Calculations on C1 N1 Ti1 W1 (space group P3m1, No. 156) (under uniaxial strain of -3% in the [0001] direction, other dimensions fixed) with GGA-PBEsol yield an electronic DOS in a window of about ±0.2 eV centered on the Fermi energy of 0.520 states/eV per atom, an average Fermi velocity of 2.456 10⁵ m/s, a maximum local spin moment of 0.001 Bohr magnetons, a strain energy Es of 23.55 meV per atom and a stress along the uniaxial loading direction (positive for tension) of -25.95 GPa.
Calculations on WVO4 (space group Cmmm) (-1.2% uniaxial strain along [100]) with WC yield an electronic DOS in a window of about ±0.2 eV centered on the Fermi energy of 0.504 states/eV per atom, a spin polarisation of the electronic states near the Fermi level of 41.42 %, a maximum local spin moment of 1.501 Bohr magnetons, a strain energy Es of 2.563 meV per atom and a stress along the uniaxial loading direction (positive for tension) of -6.228 GPa.